Computed values

At the HSEsol level, monoclinic Co$_{2}$O$_{7}$V$_{2}$ (space group C2/m) shows a calculated band gap of 2.6 eV. According to HISS, the (110) surface of Ca4YSe5 (space group I4/mmm) (11.6 Å film) has a calculated band gap of 0.0 eV. At the DFT-HSE06 level, the (110) surface of RuRh2Ga3 (space group P4/mmm) (8.5 Å film) shows a calculated band gap of 0.0 eV. According to DFT-HSE06, the (001) surface of Bi3GaO6 (space group P21/c) (12.2 Å film) has a calculated band gap of 3.0 eV. According to HSE12, a monoclinic BiIn$_{3}$Se$_{6}$(010) slab (space group P2$_{1}$/m) (d$_{slab}$ = 6.2 Å) has a calculated band gap of 1.5 eV. According to DFT-PBEsol, monoclinic Al$_{4}$C$_{4}$Ta$_{7}$Zr (space group Cm) has a calculated band gap of 0.0 eV. According to DFT-PBEsol, rhombohedral Bi$_{4}$CdGa$_{4}$S (space group R3m) has a calculated band gap of 0.0 eV. According to HISS, a (110) film of PtZnIn (about 11 Å thick) has a calculated band gap of 0.0 eV. At the DFT-HSE06 level, the (010) surface of Ba2CaF6 (space group Immm) (5.9 Å film) shows a calculated band gap of 7.5 eV. At the HSEsol level, the (100) surface of Cd3Hg2S3Se2 (space group C2) (4.7 Å film) shows a calculated band gap of 2.9 eV. At the evGW@r2SCAN level, ZnSiAsP (space group I212121) shows a calculated band gap of 1.9 eV. At the DFT-HSE06 level, an orthorhombic C$_{2}$V$_{3}$(010) slab (space group Cmcm) (d$_{slab}$ = 18.6 Å) shows a calculated band gap of 0.0 eV. At the evGW@r2SCAN level, triclinic ordered Al$_{0.5}$Ga$_{0.5}$PTe$_{2}$Se$_{2}$ (space group P1) shows a calculated band gap of 1.9 eV. At the PBEsol+DMFT level, rhombohedral Se$_{2}$V (space group R3m) shows a calculated band gap of 0.0 eV. At the HSE06+D3 level, a sheet of monoclinic BiS$_{2}$Sb$_{3}$Te$_{4}$ (space group Pm) (2-layer stack) shows a calculated band gap of 0.8 eV. At the DFT-HSE06 level, a (001) film of SrIr4Ga2Ge4 (about 9 Å thick (on the ordered crystal's own axes), with Pb for the outermost Ge) shows a calculated band gap of 0.0 eV. According to DFT-r2SCAN, Sr4AgPtPd6Al8 (space group I-42m) has a calculated band gap of 0.0 eV. According to PBEsol+DMFT, rhombohedral Fe$_{3}$Ge$_{3}$Mn$_{2}$ (space group R-3m) has a calculated band gap of 0.0 eV. According to DFT-r2SCAN, a tetragonal Fe$_{3}$NiPt$_{2}$(110) slab (space group P4/mmm) (d$_{slab}$ = 7.5 Å) has a calculated band gap of 0.0 eV. According to DFT-HSE06, the (10-10) surface of LaAuS2 (space group R-3m) (7.7 Å film) has a calculated band gap of 0.7 eV. At the r2SCAN+rVV10 level, a rhombohedral ordered In$_{0.75}$Al$_{0.25}$N(11-20) slab (space group R-3m) (d$_{slab}$ = 6.4 Å) shows a calculated band gap of 0.0 eV. At the MS-PBEl level, a tetragonal In$_{6}$La(100) slab (space group P4/nbm) (d$_{slab}$ = 9.8 Å) shows a calculated band gap of 0.0 eV. At the DFT-HSE06 level, a chalcopyrite In$_{0.5}$Ga$_{0.5}$Sb(110) slab (d$_{slab}$ = 6.7 Å) shows a calculated band gap of 0.7 eV. Experimentally, bulk In0.5Ga0.5Sb (alloy, F-43m) has a band gap of 0.43 eV. According to DFT-PBEsol, a trigonal Cr$_{4}$Mo$_{3}$V$_{2}$(10-10) slab (space group P-3m1) (d$_{slab}$ = 14.5 Å) has a calculated band gap of 0.0 eV. According to DFT-HSE06, the (11-20) surface of Cd4HgS2Se3 (space group R3m) (4.2 Å film) has a calculated band gap of 2.7 eV. At the HSE12s level, tetragonal Ge$_{3}$Ti$_{4}$W (space group I4/mcm) shows a calculated band gap of 0.0 eV. According to DFT-PBEsol, a rhombohedral Pt$_{3}$RhSb$_{8}$(0001) slab (space group R-3) (d$_{slab}$ = 3.7 Å) has a calculated band gap of 0.0 eV. According to DFT-HSE06, orthorhombic ordered Cd$_{2}$Zr$_{0.5}$Ti$_{0.5}$O$_{4}$ (space group P222$_{1}$) has a calculated band gap of 3.3 eV. At the DFT-HSE06 level, a rhombohedral Cs$_{4}$CuRbSb$_{2}$(10-10) slab (space group R-3m) (d$_{slab}$ = 9.1 Å) shows a calculated band gap of 0.2 eV. At the r2SCAN+D3(BJ) level, a monoclinic Ag$_{2}$CaF$_{8}$Zn(010) slab (space group C2/m) (d$_{slab}$ = 10.3 Å) shows a calculated band gap of 0.0 eV. According to DFT-HSE06, a tetragonal ordered Ta$_{0.5}$Nb$_{0.5}$C(001) slab (space group I4$_{1}$/amd) (d$_{slab}$ = 4.4 Å) has a calculated band gap of 0.0 eV. According to DFT (LDA), the (001) surface of HfFeGe (space group P4/nmm) (12.4 Å film) has a calculated band gap of 0.0 eV.